compound; case; method; remark; activation energy from the adsorbed state [eV]; saddle-point energy relative to the separated-reactant asymptote [eV]; reverse barrier from the adsorbed products [eV]; overall activation energy (maximum energy rise from any state to any later state, desorption included) [eV]
(101) face of α-cristobalite SiO2 carrying 4.9 NH2 per nm²; etch step (*O)3Si(NH2) + HF(g) + HF(g) → (*O)3SiF + HF(g) + NH3(g) (HF replacing NH2, with a second HF as the proton's relay), in-plane cell area of 1.63 nm²; r2SCAN+rVV10; "this method missed its lab check on barriers; the surface is metastable, as it has a lower form"; 0.60; -0.93; 0.67; 0.89